Simulation summary

Formula  Space group  Case  Functional  Remark  Result
single Re adatom on monolayer MoTe₂  -  -  r2SCAN+rVV10  this method missed its lab check on metal adatoms; the adatom is metastable, as it's lower once it enters or rearranges the surface  adatom binding energy relative to the free atom (negative = bound) -1.460 eV
cleavage by F⁻ ion in water of the Si-O bond linking Si(CH₂Cl)(CH₃)₂ and OSiH₃ in a cluster model of a silylated oxide or low-k film  -  3 additional explicit water molecules, 1 M etchant, associative mechanism  LC-ωPBE-D3(BJ)/SMD//B3LYP-D4  this method missed its lab check  effective activation Gibbs energy at 25 °C (maximum rise above the lowest preceding minimum, reactants included) 93.8 kJ/mol; log10 of the per-bond transition state theory rate in s⁻¹ at 25 °C in 1 M etchant -3.6
breaking of the Si-O bond of Si(OH)₃-OH by the OH⁻ anion in aqueous medium  -  +1 explicit H2O, [etchant] = 1 M, associative route  LC-ωPBE-D3(BJ)/SMD//B3LYP-D4  this method missed its lab check; with so few waters the separated reactants lie too high, so the etchant seems too reactive  Gibbs free energy of the reactant complex relative to the separated reactants at 25 °C -23.3 kJ/mol; relative Gibbs energy of TS1 (Si-O bond forming and H transfer, 25 °C, separated reactants taken as zero) 26.9 kJ/mol; Gibbs free energy change for forming the intermediate adduct from the separated reactants at 25 °C -10.2 kJ/mol; ΔG‡ of the second TS (Si–O scission with H transfer, 25 °C) measured from the separated reactants 26.7 kJ/mol; ΔGPC relative to isolated reactants (T = 25 °C) -22.2 kJ/mol
amorphous indium gallium oxide with an atomic In:Ga ratio of 1:2  -  O atom (neighbours Ga at 1.90 Å (which has 4 O), Ga at 1.97 Å (5 O), In at 2.20 Å (5 O), In at 2.24 Å (6 O); 2.45 Å from the defect) at an O vacancy holding one H (charge +1; as H on metal; the missing O was bonded to 1 In and 2 Ga; nearest metals Ga at 1.7 Å, In at 2.0 Å, Ga at 2.6 Å, Ga at 3.3 Å and In at 3.4 Å)  r2SCAN  such values missed their lab check; a learned potential made the glass  ¹⁷O QCC (C_Q) 2.65 MHz; electric field gradient asymmetry parameter 0.79
ZrSiO4  I41/amd  F on O's site next to P on Si's site, charge -1, spin 1/2, about C1 symmetry, nucleus: Zr with 7 O at 2.14 to 2.33 Å and 1 F at 2.18 Å, with the most spin  PBEsol on HSE06 geometries  not checked against measurements; this charge is never the stable one  ⁹¹Zr quadrupole coupling constant CQ -25.3 MHz
arsenic-substituted AlN in the wurtzite structure at an anion-site concentration of 2.08%  -  Al₄₈N₄₇As periodic cell, no epitaxial constraint, relaxed lattice, free of domain walls  LDA  not checked against measurements  second-order elastic constant C11 383 GPa; second-order elastic constant C12 141 GPa; second-order elastic constant C13 110 GPa; second-order elastic constant C33 359 GPa; second-order elastic constant C44 111 GPa
a C vacancy near the interface of SiO2 on 4H-SiC(1-100)  -  1.2 Å into the 4H-SiC from interface 2, at a site bonded to 4 Si, Fermi level at the VBM of 4H-SiC, against graphite  HISS  one site in one model; not converged with the cell's size; not checked against measurements  ΔEf, charge state +2 1.69 eV
amorphous In-Ga-Zn oxide (In:Ga:Zn = 5:1:3)  -  In atom (bonded to 6 O; 3.01 Å from the defect) at an O vacancy with one H 3.7 Å away (charge +1; as H on metal; the missing O was bonded to 3 In and 1 Zn; the metals nearest to the vacant site are Zn at 1.6 Å, In at 2.1 Å, In at 2.6 Å, Zn at 3.0 Å and In at 3.0 Å)  LAK on r2SCAN geometries  such values missed their lab check, which had only other elements; a learned potential made the glass  indium-115 quadrupolar coupling C_Q 187 MHz
gaseous NClBr2  -  name: dibromochloroamine  binary-encounter-Bethe (BEB) theory on G0W0 levels//ωB97X-D3(BJ)  not checked against measurements  total cross section for ionization by electron impact at 100 eV 12.9 Å²; total cross section for ionization by electron impact at 200 eV 9.88 Å²; total cross section for ionization by electron impact at 500 eV 5.62 Å²; total cross section for ionization by electron impact at 1000 eV 3.36 Å²
hydroxylated wurtzite ZnO(0001) (5.6 bridging OH nm⁻²)  -  reaction OH* + HCOOH → O2CH* + H2O (surface group's replacement), surface supercell of 1.08 nm²  ωB97M-V//r2SCAN+rVV10  not checked against measurements; no saddle was found; the polar slab has an unscreened field; the product isn't quite the equation's  max(Ej − Ei) over all states i and later states j of the reaction path, including the desorbed state 1.08 eV
a-In–Ga–Zn–O with cation ratio In:Ga:Zn = 1:3:6  -  Zn atom (bonded to 4 O; 3.35 Å from the defect) at an O vacancy with one H 2.5 Å away (charge -1; as H on metal; the missing O was bonded to 1 Ga and 2 Zn; the metals nearest to the vacant site are Zn at 1.3 Å, Ga at 1.7 Å, Ga at 2.8 Å, Zn at 2.9 Å and Zn at 3.4 Å)  r2SCAN  such values missed their lab check; a learned potential made the glass; metals trap two of the electrons, and in HSE06 such forms are almost never as stable as charge +1  ⁶⁷Zn C_Q 21.4 MHz; electric field gradient asymmetry parameter 0.48
SiH₂Cl₂* → SiHCl₂* + H* on O-precovered, Si-terminated tetragonal WSi₂(112) (14.5 O/nm²)  -  A = 1.24 nm²  RPBE//rev-vdW-DF2  the surface itself rearranges; it may split as it lands; the layer has a lower arrangement that the search missed; the barrier may be too high, as the path starts above the reactants' lowest state; the layer rearranges into a higher form than its reference, and a lower one may exist; may include a further rebuilding of the surface; the reactant is unbound in this method, so this means little  barrier height from the adsorbed reactant to the transition state 2.83 eV
reaction IrCp(CO)2* → Ir(CO)2* + (Cp)* on Ir(111) precovered with 5.6 NH per nm²  -  A = 1.61 nm²  rev-vdW-DF2  this method missed its lab check on clean surfaces' barriers; the layer has a lower arrangement that the search missed; the barrier may be too high, as the path starts above the reactants' lowest state; counts from the reactant's rearranged layer; the top may be too high, as its layer is in a higher form than the reactant's; the search may have missed a lower arrangement of the layer; no saddle was found on the path  apparent activation energy along the proposed path, relative to the reactant in the gas phase 0.17 eV
a-In–Ga–Zn–O with cation ratio In:Ga:Zn = 2:1:2  -  O atom (bonded to 3 In and 1 Ga; 3.96 Å from the defect) at interstitial H (charge -1; as a hydroxyl; nearest metals In at 2.7 Å, Zn at 2.7 Å, Zn at 2.7 Å, Ga at 2.9 Å and Zn at 3.0 Å)  LAK on r2SCAN geometries  such values missed their lab check; a learned potential made the glass; metals trap two of the electrons, and in HSE06 such forms are almost never as stable as charge +1; includes a lasting rearrangement of the glass  ¹⁷O QCC (C_Q) 2.93 MHz
zinc-blende GaP  No. 216  Ti at the Ga position (Ti_Ga), charge 0, spin 1/2, about D2 symmetry, nucleus: P with 4 Ga at 2.36 Å, 5.96 Å from the atom with the most spin, mean of 4 alike  r2SCAN on HSE06 geometries  the isotropic part lacks core polarization  A_iso(³¹P) -3.11 MHz; b(³¹P) (A∥ = a + 2b) -0.70 MHz
elementary step acac* → CH₃C(O)CHC(CH₂)O* + H* on the (100) surface of rhodium  -  acac: acetylacetonate  optB88-vdW//rev-vdW-DF2  not checked against measurements  reaction energy at infinite separation of the adsorbed species -0.36 eV
alpha-GaN  -  Au at the Ga position (Au_Ga), charge +1, spin 3/2, about C3v symmetry, nucleus: Ga with 4 N at 1.94 to 1.96 Å, 3.23 Å from the atom with the most spin, mean of 3 alike  PBEsol on HSE06 geometries  the isotropic part lacks core polarization  isotropic hyperfine parameter a(⁶⁹Ga) -11.7 MHz; anisotropic part (A∥ − a_iso)/2 of the ⁶⁹Ga hyperfine interaction 1.18 MHz
chlorine incorporated in place of oxygen in an amorphous In-Ga-O network (In-to-Ga ratio of 3 to 1)  -  for EF at the conduction band minimum and ½Cl₂ and ½O₂ reservoirs, at the oxygen site formerly bound to gallium at 1.89 and 1.98 Å and indium at 2.15 and 2.45 Å  HISS  a learned potential made the glass; not checked against measurements; one site in one model; includes a lasting rearrangement of the glass  ΔEf (charge +1) 2.32 eV
zinc-blende GeSi  F-43m  Au on Ge's site, ordered model, charge +1, no free-carrier scattering, 1e20 defects/cm³  r2SCAN + T-matrix and Boltzmann transport  this method missed its lab check on dopants that give free carriers; rough, as its electronic state depends on the k-points; the real, disordered material conducts heat much less well  phonon thermal conductivity kph at 300 K for a Casimir length of 20 nm 6.53 W/(m K); phonon thermal conductivity kph at 300 K for a Casimir length of 100 nm 11.1 W/(m K); phonon thermal conductivity kph at 300 K for a Casimir length of 1000 nm 14.4 W/(m K)
heavily doped GaSb (F-43m) with 1.56% substitution of Sb by C ([C] = 2.7×10²⁰ cm⁻³)  -  periodic impurity array (q = 0), undoped r2SCAN+rVV10 latt. params., w/o SOC  TASK on r2SCAN geometries  not checked against measurements  ΔEC on doping, lowest sublevel of the split edge -0.320 eV; CB-edge spectral weight in the lowest split level 52 %; doping-induced shift of the second-lowest level of the split conduction band edge 0.145 eV; spectral weight of the second-lowest sublevel of the split CBM 40 %
amorphous In-Zn oxide (In:Zn = 1:2)  -  In atom (bonded to 5 O; 3.33 Å from the defect) at an O vacancy (charge 0; the missing O was bonded to 2 In and 1 Zn; nearest metals Zn at 1.6 Å, In at 1.7 Å, In at 1.8 Å, In at 3.3 Å and Zn at 3.6 Å)  r2SCAN  such values missed their lab check, which had only other elements; a learned potential made the glass  indium-115 quadrupolar coupling C_Q 128 MHz; electric field gradient asymmetry parameter 0.49
bare WC(0001), ending in W  -  ordered monolayer of the phosphonic acid C8H19O3P (R-PO(OH)2 → RPO3H* + ½ H2, R = octyl), 3.42 molecules/nm², 1 per cell  optB88-vdW on rev-vdW-DF2 geometries  not checked against measurements  grafting energy per molecule from the vapour onto the ungrafted surface (favourable when negative) -3.52 eV
alpha-Al₂O₃  No. 167  C at the Al position (C_Al), total spin moment of 0 μB in the -1 charge state and 1 μB in the -2 charge state, with a metastable structure in the -1 charge state  HISS  it has rearranged away from the named sites; one charge is never the lowest (negative U); such values missed their lab check  classical (Franck-Condon) emission energy for radiative electron capture at charge -1 0.94 eV; E_abs for electron photoemission to the conduction band from q = -2 (vertical) 6.11 eV; vertical luminescence energy for valence-band hole capture, initial defect charge -2 3.34 eV; vertical photoionization energy for hole emission from charge state -1 8.50 eV
w-AlN  -  Ru at the Al position (Ru_Al), charge +2, spin 1/2, about Cs symmetry, nucleus: N with 1 Ru at 1.89 Å and 3 Al at 1.95 to 1.97 Å, 1.89 Å from the atom with the most spin, mean of 2 alike  PBEsol on HSE06 geometries  -  isotropic hyperfine parameter A_iso of ¹⁴N -0.28 MHz; ¹⁴N dipolar HFCC A_dip (A∥ = A_iso + 2A_dip) 3.13 MHz; ¹⁴N quadrupole coupling constant e²qQ/h 2.05 MHz; local spin population from Voronoi analysis 0.050 electrons
the aqueous cleavage of the Si-O bond of Si(OH)3-OH by F⁻  -  1 further explicit water, etchant at 1 mol/L, associative path  PBE0-D3(BJ)/SMD//B3LYP-D4  this method missed its lab check; with so few waters the barrier may be far off  effective activation Gibbs energy at 25 °C (maximum rise above the lowest preceding minimum, reactants included) 61.8 kJ/mol; log10 of the per-bond transition state theory rate in s⁻¹ at 25 °C in 1 M etchant 2.0
WN  No. 221  interstitial K (Kᵢ)  RPBE on r2SCAN geometries  not checked against measurements  dissolution energy of K, referenced to bulk K 6.58 eV
unpassivated Si(111) surface in the 2×2 adatom–rest-atom structure  -  C atom (bonded to H and 2 C; C-C 1.36 to 1.49 Å) of intact adsorbed aniline, surface coverage 0.65 nm⁻²  PBEsol ΔSCF on r2SCAN+rVV10 geometries  not checked against measurements; the real surface's full reconstruction is left out  core-level C 1s binding-energy shift (relative to C bonded to H and 2 C in gaseous aniline, 1.39 and 1.40 Å from its heavy neighbours) -1.50 eV
α-cristobalite SiO₂(101) slab bearing 4.9 single silanols (≡Si-OH) per square nanometer of surface  -  gain peak (mostly the O-H stretch of weakly hydrogen-bonded OH bonded to Si) in the infrared difference spectrum (after less before, reacting groups only, field normal to the surface, 20 cm-1 line width) of the step O-SiMe3* + HfCl4 → O-HfCl3* + SiMe3Cl (earlier: SiMe3(NMe2) binds at O-H and loses NMe2 as HNMe2), simulation cell of 1.6 nm²  r2SCAN+rVV10  such values missed their lab check in r2SCAN+rVV10; the product may have lower forms  ω_harm 3774 1/cm
SiO₂ on the (110) surface of Si₀.₇₅Ge₀.₂₅ constrained in plane to the silicon lattice  -  Si atom (bonded to 3 O at 1.62 to 1.64 Å and 1 Si at 2.41 Å; 1.2 Å from the defect's centre; 4.0 Å into the amorphous SiO2 from the interface) at an O vacancy (charge 0; 3.4 Å into the amorphous SiO2 from the interface) in a stack  r2SCAN ΔSCF on HSE06 geometries  atoms' shifts narrowly missed their lab check; one small model of the interface; the frozen core made Si's shifts 12% too large in test molecules; includes this model's interface dipole  Si 2p BE shift (reference: mean line position inside defect-free Si₀.₇₅Ge₀.₂₅) 3.36 eV
amorphous indium gallium oxide with an atomic In:Ga ratio of 2:1  -  O atom (bonded to 2 In and 1 Ga; 2.94 Å from the defect) at an O vacancy holding one H (charge -1; as H on metal; the missing O was bonded to 2 In and 2 Ga; nearest metals In at 1.9 Å, Ga at 2.1 Å, In at 2.2 Å, Ga at 2.3 Å and Ga at 3.4 Å)  LAK on r2SCAN geometries  such values missed their lab check; a learned potential made the glass; it may ionize in a larger cell; metals trap two of the electrons, and in HSE06 such forms are almost never as stable as charge +1; includes a lasting rearrangement of the glass  ¹⁷O QCC (C_Q) 5.02 MHz
BSG dielectric containing four boron atoms per 15 silicon atoms (represented by Si₃₀B₈O₇₂)  -  reaction Si-O + H2 → Si-H + H-O of one molecule with one Si-O bond, for one representative 1.62 Å Si–O bond, attacked Si coordinated by 4 O, leaving O by 2 Si, Si–O–Si angle 136°  r2SCAN+rVV10  this method missed its lab check on reaction energies; the glass is a bond-switching model  ΔEr with respect to the isolated gas molecule and the empty glass host (exothermic if < 0) 1.30 eV
clean (0001) surface of cobalt  -  surface Co atom (bonded to 9 Co, and to B of the adsorbate; level with the adsorbate-free surface's top heavy atom) beside the adsorbed product of the step B2H6 → H* + B2H5* (B2H6 dissociates at its B-H bond), surface coverage 1.19 nm⁻²  r2SCAN on r2SCAN+rVV10 geometries  the product may have lower forms  net Bader charge of the cobalt atom in the ground state 0.01 e; final-state Bader charge of Co, including the core-hole charge -0.09 e; Co local magnetic moment (spin part, ground state) 1.73 Bohr magnetons; Co local magnetic moment (spin part, with core hole) 0.44 Bohr magnetons